Relaxed structures from a DFT study of these cases:
- a 2-atom Co cluster on bare monoclinic WO3(001)
- a single Co adatom on bare monoclinic WO3(001)
- a 3-atom Co cluster on bare monoclinic WO3(001)
- a 4-atom Co cluster on bare monoclinic WO3(001)
- a 5-atom Co cluster on bare monoclinic WO3(001)
- a 6-atom Co cluster on bare monoclinic WO3(001)

They can include metastable forms and reference structures, such as a clean host or a free molecule. Learned potentials proposed many of the starting structures, and made any amorphous part.

A slab (Co6O96W32, net moment 11.3 μB), relaxed in r2SCAN+rVV10 with the first 64 atoms held:
134
Lattice="10.4162 0 0 -0.0416 10.4161 0 0 0 34.3" pbc="T T F"
O 4.424 1.112 2
O 9.318 1.441 2.007
O 9.612 6.32 2
O 4.089 6.649 2.007
W 4.149 1.048 3.661
W 9.276 1.123 3.662
O 8.126 4.812 3.746
O 2.88 4.854 3.699
W 4.048 6.331 3.662
W 9.336 6.256 3.661
O 2.897 10.02 3.746
O 8.067 10.062 3.699
O 2.665 2.281 3.782
O 5.56 5.126 3.781
O 7.852 7.489 3.782
O 0.332 10.335 3.781
O 7.857 2.3 4.171
O 0.109 2.528 4.24
O 5.28 2.56 4.194
O 0.368 5.108 4.168
O 2.628 7.508 4.171
O 5.297 7.736 4.24
O 0.051 7.768 4.194
O 5.555 10.316 4.168
W 1.564 3.659 4.407
W 6.673 3.763 4.408
W 6.751 8.867 4.407
W 1.444 8.971 4.408
O 9.296 0.739 5.964
O 3.805 1.02 5.976
O 4.067 5.947 5.964
O 8.992 6.228 5.976
O 1.916 3.687 6.095
O 6.723 4.072 6.104
O 7.103 8.895 6.095
O 1.494 9.28 6.104
W 4.214 0.994 7.665
W 9.344 1.102 7.664
O 0.459 2.131 7.727
O 5.624 2.179 7.666
O 8.207 2.538 7.728
O 0.05 4.708 7.725
W 9.402 6.202 7.665
W 4.115 6.31 7.664
O 5.646 7.339 7.727
O 0.395 7.387 7.666
O 2.978 7.746 7.728
O 5.237 9.916 7.725
O 3.039 2.491 8.233
O 5.211 4.751 8.222
O 2.626 5.152 8.223
O 8.226 7.699 8.233
O -0.018 9.959 8.222
O 7.813 10.36 8.223
W 1.601 3.622 8.293
W 6.707 3.694 8.293
O 7.883 5.107 8.284
W 6.788 8.83 8.293
W 1.478 8.902 8.293
O 2.654 10.315 8.284
O 4.554 1.029 9.857
O 9.432 1.367 9.868
O 9.741 6.237 9.857
O 4.203 6.575 9.868
O 6.754 3.292 10.014
O 1.205 3.6 10.005
O 1.518 8.484 9.997
O 6.414 8.801 10.016
W 4.181 1.024 11.549
W 9.463 0.967 11.55
W 9.392 6.238 11.549
O 2.715 2.144 11.588
O 3.049 4.729 11.572
W 4.217 6.18 11.55
O 8.24 9.931 11.595
O 0.487 10.285 11.646
O 8.314 4.687 11.691
O 5.713 5.077 11.679
O 7.897 7.32 11.65
O 3.075 9.9 11.68
O 7.951 2.091 12.109
O 5.317 2.495 12.103
W 1.569 3.628 12.146
W 6.845 3.563 12.121
O 0.465 5.108 12.112
O 2.719 7.3 12.099
O 0.059 7.701 12.07
W 6.756 8.833 12.146
O 5.653 10.309 12.135
O 0.132 2.436 12.177
O 5.317 7.653 12.175
W 1.603 8.77 12.159
O 9.434 0.539 13.729
O 3.793 1.038 13.663
O 4.153 5.78 13.708
O 9.117 6.183 13.811
O 1.928 3.622 13.882
O 6.902 3.88 13.93
O 7.157 8.772 13.897
O 1.539 9.001 13.909
W 4.271 0.913 15.313
O 5.298 9.831 15.325
W 9.535 0.868 15.409
O 5.804 1.999 15.426
W 4.176 6.084 15.392
W 9.386 6.158 15.5
O 0.573 2.015 15.559
O 5.66 7.209 15.672
O 3.082 7.596 15.651
O 8.435 2.386 15.777
O 0.135 4.674 15.796
W 6.848 3.619 15.914
O 0.438 7.255 15.871
O 2.739 10.27 15.898
O 3.255 2.445 15.954
O 5.313 4.669 15.973
W 6.776 8.694 15.966
W 1.615 3.56 16.066
O 2.757 5.072 16.093
O 8.281 7.601 16.109
W 1.618 8.701 16.122
O 0.089 9.899 16.113
O 7.921 10.32 16.097
O 8.021 5.032 16.192
Co 7.03 1.385 17.023
O 6.301 8.956 17.669
O 6.615 3.21 17.756
O 1.588 3.268 17.8
Co 2.994 10.182 17.842
Co 3.262 2.047 17.872
O 1.824 8.619 17.89
Co 5.271 10.41 18.25
Co 5.371 2.178 18.626
Co 3.832 0.927 19.779

A slab (Co6O96W32, net moment 10.7 μB), relaxed in PBEsol with the first 64 atoms held:
134
Lattice="10.4162 0 0 -0.0416 10.4161 0 0 0 34.3" pbc="T T F"
O 4.424 1.112 2
O 9.318 1.441 2.007
O 9.612 6.32 2
O 4.089 6.649 2.007
W 4.149 1.048 3.661
W 9.276 1.123 3.662
O 8.126 4.812 3.746
O 2.88 4.854 3.699
W 4.048 6.331 3.662
W 9.336 6.256 3.661
O 2.897 10.02 3.746
O 8.067 10.062 3.699
O 2.665 2.281 3.782
O 5.56 5.126 3.781
O 7.852 7.489 3.782
O 0.332 10.335 3.781
O 7.857 2.3 4.171
O 0.109 2.528 4.24
O 5.28 2.56 4.194
O 0.368 5.108 4.168
O 2.628 7.508 4.171
O 5.297 7.736 4.24
O 0.051 7.768 4.194
O 5.555 10.316 4.168
W 1.564 3.659 4.407
W 6.673 3.763 4.408
W 6.751 8.867 4.407
W 1.444 8.971 4.408
O 9.296 0.739 5.964
O 3.805 1.02 5.976
O 4.067 5.947 5.964
O 8.992 6.228 5.976
O 1.916 3.687 6.095
O 6.723 4.072 6.104
O 7.103 8.895 6.095
O 1.494 9.28 6.104
W 4.214 0.994 7.665
W 9.344 1.102 7.664
O 0.459 2.131 7.727
O 5.624 2.179 7.666
O 8.207 2.538 7.728
O 0.05 4.708 7.725
W 9.402 6.202 7.665
W 4.115 6.31 7.664
O 5.646 7.339 7.727
O 0.395 7.387 7.666
O 2.978 7.746 7.728
O 5.237 9.916 7.725
O 3.039 2.491 8.233
O 5.211 4.751 8.222
O 2.626 5.152 8.223
O 8.226 7.699 8.233
O -0.018 9.959 8.222
O 7.813 10.36 8.223
W 1.601 3.622 8.293
W 6.707 3.694 8.293
O 7.883 5.107 8.284
W 6.788 8.83 8.293
W 1.478 8.902 8.293
O 2.654 10.315 8.284
O 4.554 1.029 9.857
O 9.432 1.367 9.868
O 9.741 6.237 9.857
O 4.203 6.575 9.868
O 6.751 3.316 10.04
O 1.264 3.589 10.027
O 1.506 8.515 10.015
O 6.451 8.784 10.024
W 4.241 0.976 11.583
W 9.444 1.003 11.565
W 4.193 6.238 11.57
W 9.445 6.22 11.562
O 8.271 9.931 11.633
O 2.75 2.14 11.739
O 3.077 4.737 11.657
O 8.325 4.701 11.697
O 5.71 5.099 11.744
O 7.919 7.31 11.696
O 3.075 9.896 11.677
O 0.492 10.313 11.717
W 6.826 3.596 12.039
O 7.952 2.106 12.086
O 5.338 2.496 12.104
O 0.491 5.122 12.051
O 2.709 7.311 12.077
O 0.064 7.72 12.08
O 5.689 10.296 12.076
O 0.135 2.46 12.155
W 1.608 3.609 12.165
O 5.315 7.664 12.169
W 1.585 8.81 12.165
W 6.814 8.794 12.167
O 9.406 0.643 13.746
O 3.97 0.905 13.677
O 4.162 5.874 13.793
O 9.195 6.175 13.842
O 1.776 3.724 13.941
O 6.96 3.887 13.925
O 7.138 8.752 13.916
O 1.587 8.968 13.939
O 5.074 2.785 15.216
W 9.447 0.904 15.441
W 4.2 1.053 15.409
O 5.794 10.362 15.358
W 4.187 6.22 15.474
W 9.334 6.232 15.553
O 5.283 7.698 15.608
O 2.57 2.01 15.73
O 7.851 2.017 15.748
O -0.011 2.477 15.728
W 6.8 3.63 15.777
O 2.704 7.249 15.847
O 3.175 9.879 15.847
O 0.398 5.12 15.964
O 0.079 7.676 15.953
O 0.473 10.332 15.987
W 1.482 3.608 16.089
O 8.254 4.734 16.134
O 7.917 7.323 16.085
W 1.579 8.791 16.137
W 6.775 8.832 16.097
O 3.127 4.702 16.207
O 5.634 5.179 16.221
O 8.335 9.953 16.164
Co 6.324 1.058 16.787
Co 4.548 3.598 16.981
O 6.29 2.859 17.602
Co 2.785 2.105 17.662
Co 3.24 10.27 17.776
O 1.419 3.393 17.885
O 6.488 8.62 17.885
O 1.806 8.913 17.901
Co 5.351 9.976 18.221
Co 4.885 1.723 18.425

A slab (Co6O96W32, net moment 11.3 μB), relaxed in rev-vdW-DF2 with the first 64 atoms held:
134
Lattice="10.4162 0 0 -0.0416 10.4161 0 0 0 34.3" pbc="T T F"
O 4.424 1.112 2
O 9.318 1.441 2.007
O 9.612 6.32 2
O 4.089 6.649 2.007
W 4.149 1.048 3.661
W 9.276 1.123 3.662
O 8.126 4.812 3.746
O 2.88 4.854 3.699
W 4.048 6.331 3.662
W 9.336 6.256 3.661
O 2.897 10.02 3.746
O 8.067 10.062 3.699
O 2.665 2.281 3.782
O 5.56 5.126 3.781
O 7.852 7.489 3.782
O 0.332 10.335 3.781
O 7.857 2.3 4.171
O 0.109 2.528 4.24
O 5.28 2.56 4.194
O 0.368 5.108 4.168
O 2.628 7.508 4.171
O 5.297 7.736 4.24
O 0.051 7.768 4.194
O 5.555 10.316 4.168
W 1.564 3.659 4.407
W 6.673 3.763 4.408
W 6.751 8.867 4.407
W 1.444 8.971 4.408
O 9.296 0.739 5.964
O 3.805 1.02 5.976
O 4.067 5.947 5.964
O 8.992 6.228 5.976
O 1.916 3.687 6.095
O 6.723 4.072 6.104
O 7.103 8.895 6.095
O 1.494 9.28 6.104
W 4.214 0.994 7.665
W 9.344 1.102 7.664
O 0.459 2.131 7.727
O 5.624 2.179 7.666
O 8.207 2.538 7.728
O 0.05 4.708 7.725
W 9.402 6.202 7.665
W 4.115 6.31 7.664
O 5.646 7.339 7.727
O 0.395 7.387 7.666
O 2.978 7.746 7.728
O 5.237 9.916 7.725
O 3.039 2.491 8.233
O 5.211 4.751 8.222
O 2.626 5.152 8.223
O 8.226 7.699 8.233
O -0.018 9.959 8.222
O 7.813 10.36 8.223
W 1.601 3.622 8.293
W 6.707 3.694 8.293
O 7.883 5.107 8.284
W 6.788 8.83 8.293
W 1.478 8.902 8.293
O 2.654 10.315 8.284
O 4.554 1.029 9.857
O 9.432 1.367 9.868
O 9.741 6.237 9.857
O 4.203 6.575 9.868
O 6.75 3.275 10.046
O 1.229 3.582 10.028
O 1.508 8.485 10.014
O 6.426 8.783 10.035
W 4.218 0.969 11.574
W 9.457 0.979 11.568
O 3.097 4.685 11.605
W 4.195 6.202 11.57
W 9.438 6.213 11.569
O 8.294 9.891 11.609
O 2.708 2.088 11.7
O 8.358 4.65 11.698
O 5.742 5.109 11.707
O 7.885 7.271 11.703
O 3.114 9.841 11.658
O 0.531 10.327 11.697
W 6.829 3.566 12.04
O 7.926 2.052 12.136
O 5.296 2.509 12.147
O 0.523 5.138 12.093
O 2.685 7.257 12.113
O 0.035 7.739 12.094
O 5.706 10.324 12.11
O 0.102 2.468 12.207
W 1.6 3.598 12.181
O 5.293 7.669 12.22
W 1.594 8.787 12.189
W 6.795 8.795 12.163
O 3.865 0.854 13.702
O 9.451 0.524 13.784
O 4.138 5.742 13.772
O 9.192 6.16 13.827
O 1.872 3.654 13.949
O 6.935 3.936 13.934
O 7.165 8.809 13.93
O 1.593 8.989 13.957
O 5.149 2.671 15.343
W 4.196 1.015 15.404
W 4.175 6.18 15.441
W 9.458 0.879 15.472
W 9.378 6.2 15.54
O 5.273 7.678 15.472
O 5.78 10.408 15.522
O 7.901 2.055 15.634
O 0.045 2.429 15.731
W 6.845 3.654 15.785
O 2.688 7.208 15.819
O 2.628 1.982 15.882
O 0.476 5.098 15.858
O 3.199 9.832 15.934
O 7.923 7.301 16.029
W 6.766 8.758 16.034
W 1.513 3.582 16.146
O 0.079 7.646 16.053
O 0.458 10.282 16.093
O 8.326 4.734 16.197
O 5.67 5.21 16.216
W 1.593 8.762 16.235
O 3.181 4.665 16.272
O 8.245 10.04 16.369
Co 6.726 0.979 17.019
Co 4.633 3.657 17.107
O 6.426 2.87 17.635
O 6.35 8.559 17.791
Co 2.843 2.113 17.873
O 1.411 3.421 17.936
Co 3.399 10.292 17.868
O 1.881 8.854 17.979
Co 5.053 1.726 18.424
Co 5.449 9.962 18.538

A slab (Co6O96W32, net moment 10.8 μB), relaxed in PBEsol with the first 64 atoms held:
134
Lattice="10.4162 0 0 -0.0416 10.4161 0 0 0 34.3" pbc="T T F"
O 4.424 1.112 2
O 9.318 1.441 2.007
O 9.612 6.32 2
O 4.089 6.649 2.007
W 4.149 1.048 3.661
W 9.276 1.123 3.662
O 8.126 4.812 3.746
O 2.88 4.854 3.699
W 4.048 6.331 3.662
W 9.336 6.256 3.661
O 2.897 10.02 3.746
O 8.067 10.062 3.699
O 2.665 2.281 3.782
O 5.56 5.126 3.781
O 7.852 7.489 3.782
O 0.332 10.335 3.781
O 7.857 2.3 4.171
O 0.109 2.528 4.24
O 5.28 2.56 4.194
O 0.368 5.108 4.168
O 2.628 7.508 4.171
O 5.297 7.736 4.24
O 0.051 7.768 4.194
O 5.555 10.316 4.168
W 1.564 3.659 4.407
W 6.673 3.763 4.408
W 6.751 8.867 4.407
W 1.444 8.971 4.408
O 9.296 0.739 5.964
O 3.805 1.02 5.976
O 4.067 5.947 5.964
O 8.992 6.228 5.976
O 1.916 3.687 6.095
O 6.723 4.072 6.104
O 7.103 8.895 6.095
O 1.494 9.28 6.104
W 4.214 0.994 7.665
W 9.344 1.102 7.664
O 0.459 2.131 7.727
O 5.624 2.179 7.666
O 8.207 2.538 7.728
O 0.05 4.708 7.725
W 9.402 6.202 7.665
W 4.115 6.31 7.664
O 5.646 7.339 7.727
O 0.395 7.387 7.666
O 2.978 7.746 7.728
O 5.237 9.916 7.725
O 3.039 2.491 8.233
O 5.211 4.751 8.222
O 2.626 5.152 8.223
O 8.226 7.699 8.233
O -0.018 9.959 8.222
O 7.813 10.36 8.223
W 1.601 3.622 8.293
W 6.707 3.694 8.293
O 7.883 5.107 8.284
W 6.788 8.83 8.293
W 1.478 8.902 8.293
O 2.654 10.315 8.284
O 4.554 1.029 9.857
O 9.432 1.367 9.868
O 9.741 6.237 9.857
O 4.203 6.575 9.868
O 6.752 3.328 10.035
O 1.238 3.596 10.019
O 1.513 8.518 10.012
O 6.452 8.796 10.031
W 4.224 1.003 11.57
W 9.443 1.014 11.567
O 3.061 4.743 11.612
W 4.189 6.23 11.568
W 9.438 6.224 11.563
O 8.255 9.945 11.643
O 2.739 2.151 11.655
O 8.315 4.708 11.721
O 5.703 5.095 11.738
O 7.917 7.322 11.704
O 3.069 9.916 11.709
O 0.479 10.311 11.7
O 7.953 2.116 12.093
O 5.332 2.497 12.102
W 6.825 3.606 12.104
O 0.482 5.117 12.08
O 2.713 7.325 12.076
O 0.061 7.716 12.056
O 5.666 10.303 12.11
O 0.136 2.457 12.164
W 1.606 3.613 12.155
O 5.322 7.667 12.166
W 1.578 8.814 12.167
W 6.798 8.811 12.151
O 3.866 1.027 13.682
O 4.134 5.857 13.731
O 9.437 0.624 13.768
O 9.211 6.198 13.846
O 1.872 3.658 13.911
O 7.141 8.775 13.926
O 1.519 8.969 13.932
O 6.924 3.873 13.951
O 5.313 9.825 15.345
W 4.304 0.926 15.359
O 5.839 2.012 15.414
W 4.172 6.125 15.426
W 9.534 0.905 15.461
W 9.424 6.17 15.549
O 0.565 2.047 15.654
O 5.652 7.234 15.748
O 3.072 7.622 15.689
O 8.422 2.404 15.848
O 2.716 10.299 15.844
O 3.255 2.475 15.908
W 6.865 3.656 15.894
O 0.16 4.709 15.859
O 5.334 4.7 15.951
O 0.443 7.282 15.995
W 6.792 8.714 15.991
W 1.649 3.572 16.114
O 2.783 5.093 16.139
O 8.287 7.617 16.112
O 0.08 9.917 16.139
O 8.035 5.056 16.224
W 1.617 8.742 16.158
O 7.915 10.348 16.151
Co 6.914 1.353 16.99
O 6.556 3.155 17.715
O 6.337 8.952 17.72
Co 3.174 10.283 17.717
Co 3.152 2.201 17.83
O 1.577 3.349 17.891
O 1.914 8.768 17.915
Co 5.294 10.345 18.292
Co 5.288 2.127 18.537
Co 3.687 0.991 19.605

A slab (Co6O96W32, net moment 10.9 μB), relaxed in rev-vdW-DF2 with the first 64 atoms held:
134
Lattice="10.4162 0 0 -0.0416 10.4161 0 0 0 34.3" pbc="T T F"
O 4.424 1.112 2
O 9.318 1.441 2.007
O 9.612 6.32 2
O 4.089 6.649 2.007
W 4.149 1.048 3.661
W 9.276 1.123 3.662
O 8.126 4.812 3.746
O 2.88 4.854 3.699
W 4.048 6.331 3.662
W 9.336 6.256 3.661
O 2.897 10.02 3.746
O 8.067 10.062 3.699
O 2.665 2.281 3.782
O 5.56 5.126 3.781
O 7.852 7.489 3.782
O 0.332 10.335 3.781
O 7.857 2.3 4.171
O 0.109 2.528 4.24
O 5.28 2.56 4.194
O 0.368 5.108 4.168
O 2.628 7.508 4.171
O 5.297 7.736 4.24
O 0.051 7.768 4.194
O 5.555 10.316 4.168
W 1.564 3.659 4.407
W 6.673 3.763 4.408
W 6.751 8.867 4.407
W 1.444 8.971 4.408
O 9.296 0.739 5.964
O 3.805 1.02 5.976
O 4.067 5.947 5.964
O 8.992 6.228 5.976
O 1.916 3.687 6.095
O 6.723 4.072 6.104
O 7.103 8.895 6.095
O 1.494 9.28 6.104
W 4.214 0.994 7.665
W 9.344 1.102 7.664
O 0.459 2.131 7.727
O 5.624 2.179 7.666
O 8.207 2.538 7.728
O 0.05 4.708 7.725
W 9.402 6.202 7.665
W 4.115 6.31 7.664
O 5.646 7.339 7.727
O 0.395 7.387 7.666
O 2.978 7.746 7.728
O 5.237 9.916 7.725
O 3.039 2.491 8.233
O 5.211 4.751 8.222
O 2.626 5.152 8.223
O 8.226 7.699 8.233
O -0.018 9.959 8.222
O 7.813 10.36 8.223
W 1.601 3.622 8.293
W 6.707 3.694 8.293
O 7.883 5.107 8.284
W 6.788 8.83 8.293
W 1.478 8.902 8.293
O 2.654 10.315 8.284
O 4.554 1.029 9.857
O 9.432 1.367 9.868
O 9.741 6.237 9.857
O 4.203 6.575 9.868
O 6.752 3.3 10.035
O 1.205 3.596 10.019
O 1.515 8.489 10.013
O 6.42 8.797 10.033
W 4.205 1.007 11.569
W 9.453 0.98 11.567
O 2.694 2.105 11.623
O 3.084 4.694 11.582
W 4.199 6.193 11.567
W 9.42 6.225 11.566
O 8.277 9.899 11.616
O 8.35 4.658 11.727
O 5.741 5.108 11.724
O 7.877 7.281 11.686
O 3.109 9.865 11.708
O 0.518 10.321 11.686
O 7.923 2.061 12.126
O 5.291 2.519 12.127
W 6.838 3.578 12.137
O 0.506 5.139 12.121
O 2.687 7.268 12.111
O 0.03 7.734 12.085
O 0.101 2.465 12.205
W 1.587 3.609 12.171
O 5.289 7.676 12.207
W 1.595 8.787 12.189
W 6.775 8.81 12.168
O 5.689 10.33 12.151
O 3.794 1.022 13.703
O 4.137 5.769 13.743
O 9.445 0.541 13.779
O 1.928 3.621 13.918
O 9.154 6.186 13.861
O 7.169 8.762 13.936
O 6.918 3.865 13.976
O 1.545 8.989 13.955
W 4.282 0.897 15.365
W 4.181 6.077 15.439
O 5.286 9.788 15.37
W 9.546 0.859 15.472
O 5.841 1.96 15.456
O 0.609 1.984 15.643
W 9.414 6.138 15.562
O 5.691 7.174 15.713
O 3.109 7.611 15.703
O 8.453 2.384 15.841
O 0.141 4.644 15.827
O 3.289 2.453 16.024
W 6.866 3.606 15.951
O 5.314 4.639 16.011
O 0.477 7.222 15.993
W 6.794 8.68 16.014
O 2.717 10.294 15.962
W 1.641 3.538 16.149
O 2.758 5.081 16.172
O 8.314 7.604 16.164
W 1.63 8.696 16.215
O 0.077 9.863 16.189
O 7.911 10.325 16.169
O 8.024 5.034 16.263
Co 6.935 1.315 17.082
O 6.31 8.904 17.74
O 6.597 3.134 17.79
O 1.523 3.333 17.923
Co 3.201 10.272 17.862
Co 3.158 2.194 17.978
O 1.915 8.694 17.97
Co 5.33 10.312 18.438
Co 5.328 2.124 18.678
Co 3.712 0.998 19.77
